DFT results

## Cu5Pt3Ni2 [P2/m]
DFT-LDA results
remark: doubtful
average DOS within approximately ±0.2 eV of the Fermi level: 1.012 states/eV per atom

## Ag2Ge2O3 [R-3m, no. 166]
PET-OMAD-S (machine-learned potential) results
lowest zone-center optical phonon frequency (negative if imaginary): -144.1 cm^-1

## Sc2Ru3Ni3C2 [P-4m2]
r2SCAN meta-GGA results
ΔHf: -0.32 eV/atom

## Sn2Ge5C [R3m, no. 160]
r2SCAN meta-GGA results
atomic volume: 22.5 Å³/atom

## AgCuS2 [P21/c, no. 14], -0.75% biaxial strain parallel to (001)
PET-OMat-S (machine-learned potential) results
remark: doubtful: it relaxed to a cell whose proportions differ from the given one's by over 8%
E_strain: 0.505 meV/atom
average in-plane stress (tensile positive): -0.578 GPa

## B3NP2 [P3m1]
PET-OMAD-S (machine-learned potential) results
VRH shear modulus G: 144.4 GPa
Young's modulus (Voigt–Reuss–Hill average): 348.6 GPa
elastic stiffness constant C11: 358.6 GPa
elastic stiffness constant C12: 127.7 GPa
elastic stiffness constant C13: 62.95 GPa
elastic stiffness constant C33: 576.0 GPa

## AlB3N4 [P-6m2, no. 187], P = 2 GPa
PBE0 results
computed E_gap: 5.59 eV

## β-NaGaO2
PBE0@PBE results
computed smallest valence-to-conduction band gap at the same k-point: 5.198 eV